DFT results

With r2SCAN+rVV10, we obtain for a surface O atom (bonded to 3 Ru, and to Mo of the adsorbate; 0.2 Å above the adsorbate-free surface's top heavy atom) beside reacted Mo(C6H6)2 (split into C6H6Mo (on O and Ru) and C6H6 (with no bond to the surface)) on (2×2)-O/Ru(0001) (0.25 ML, hcp hollow) (coverage 0.99 per nm²) (remark: other products may be lower) a shortest bond length O-Ru of 2.06 Å, a longest bond length O-Ru of 2.15 Å and a bond length O-Mo (to the adsorbate) of 2.08 Å.